Computed values

triclinic Cu16La7PbO32 (space group P1, no. 1) by HSE06 => ΔEf -1.54 eV per atom
cubic CdSr3O4 (space group I-43m, no. 217) by r2SCAN => ΔEf -2.53 eV per atom